Computed values

Formula; Theory; Remark; Electron barrier height [eV]; Hole barrier height [eV]
dinickel silicide/silicon(100) interface, with interfacial B; r2SCAN with HSE06 band edges; this method failed its lab check; 0.65; 0.47
VZn3/α-Ga2O3(0001) interface; r2SCAN with HSE06 band edges; this method failed its lab check; 0.87; 3.75
YPt3/boron phosphide (110) interface; r2SCAN with HSE06 band edges; this method failed its lab check; 1.29; 0.66
ZrVSi/AlGaN2(000-1) interface; r2SCAN with HSE06 band edges; this method failed its lab check; 1.66; 2.52